{"compound": "c-indium sesquioxide", "system": "Hg_In center, charge 0, spin 1/2, on the In site with 6 O at a mean 2.19 Å, about C2 symmetry, nucleus: In with 6 O at 2.12 to 2.23 Å, 2.23 Å from the atom with the most spin, mean of 2 alike", "method": "DD-PBE0 on HSE06 geometries", "¹¹⁵In nuclear quadrupole coupling constant [MHz]": 119, "site spin magnetisation (Voronoi-cell integration) [electrons]": -0.003}